First-principles data

Formula	Symmetry	Theory	K_0 [GPa]
orthorhombic CrVO3	Ibca	r²SCAN+U	216
Hf5NbC6	P3112	r²SCAN	258
Al6O	P3m1	r²SCAN+rVV10	107
monoclinic La2MgSiN4	P21/m	r²SCAN+rVV10	151